DFT results

NH<sub>2</sub>/NH-terminated β-Si<sub>3</sub>N<sub>4</sub>(10-10) (4.5 NH<sub>2</sub> nm⁻², 4.5 NH nm⁻²), band of the antisymmetric C-H stretch of CH3 bonded to Si (6 modes per cell) at the reacting site after the step N-H* + SiMe3(NMe2) → N-SiMe3* + HNMe2, simulation cell of 1.3 nm²; HSE06-D3(BJ) (remark: not checked against measurements; the product may have lower forms); infrared intensity (per cell, field normal to the surface): 20 km/mol
bilayer GaSe-type Ga<sub>2</sub>SSe, AbbA BccB stacking, top layer flipped relative to the bottom one so that S faces S, top layer S-Ga-Ga-Se from the bottom, stacking notation starts at the bottom, capitals mark anions; HSE06 on r2SCAN+rVV10 geometries (remark: not checked against measurements); mean electrostatic potential at the upper layer's atoms minus the lower's: -0.1 mV
the aqueous cleavage of the Ge-H bond of GeH2(GeH3)-H (a cluster model of germanium) by HF with H3O⁺, 3 further explicit waters, etchant at 1 mol/L, its parts already together, direct path with no adduct; ωB97M-V/C-PCM//B3LYP-D4 (remark: this method missed its lab check); Gibbs energy of the reactant complex relative to the separated reactants (25 °C): 48.9 kJ/mol; Gibbs energy of the transition state relative to the separated reactants (Ge-F forms, Ge-H breaks and 3 H transfers, 25 °C): 146.6 kJ/mol; Gibbs energy of the product complex relative to the separated reactants (25 °C): 20.1 kJ/mol
diamond cubic silicon, Au–Ga defect pair (Au<sub>Si</sub>–Ga<sub>Si</sub>), total magnetization (μB): 1 for q = +1, 2 for q = 0; r²SCAN (remark: the spin is unsure; this method missed its lab check); transition level above valence band (+1/0): 0.10 eV; transition level below conduction band (+1/0): 0.68 eV
Ni(CH2CHCH2)Cp adsorbed on Al-terminated NiAl(100); rev-vdW-DF2 (remark: this method missed its lab check); formation energy (against Ni(CH2CHCH2)Cp(g)): -3.69 eV; formation energy (against Ni(s), CH4(g) and H2(g)): 6.12 eV
α-Al<sub>2</sub>O<sub>3</sub>(0001) bearing 15.3 bridging OH per nm² (hydroxylated), reaction O-H* + WCl6 → O-WCl5* + HCl (first ligand exchange), simulation cell of area 1.37 nm²; r2SCAN+rVV10 (remark: this method missed its lab check on barriers; a higher saddle may lie on the way; the saddle covers only a later part of the step); activation barrier (from the start of the path): 0.24 eV; transition-state energy (relative to the separated reactants): -0.65 eV
amorphous InZnO_x (In/Zn = 5/1), O atom (bonded to 3 In; to 4 In without the defect; 3.72 Å from the defect) at interstitial H (charge -1; as a hydroxyl; nearest metals In at 2.4 Å, In at 2.7 Å, In at 2.8 Å, In at 2.8 Å and Zn at 3.2 Å); LAK on r2SCAN geometries (remark: such values missed their lab check; a learned potential made the glass; it may ionize in a larger cell; metals trap two of the electrons, and in HSE06 such forms are almost never as stable as charge +1; includes a lasting rearrangement of the glass); quadrupole coupling C_Q of ¹⁷O: 4.29 MHz
amorphous InGaO_x (In/Ga = 1/5), O atom (bonded to 1 In and 2 Ga; 3.22 Å from the defect) at interstitial H (charge +1; as a hydroxyl; nearest metals Ga at 2.4 Å, Ga at 2.5 Å, Ga at 2.6 Å, In at 2.8 Å and Ga at 2.8 Å); HSE06 on r2SCAN geometries (remark: such values missed their lab check; a learned potential made the glass); quadrupole coupling C_Q of ¹⁷O: 5.37 MHz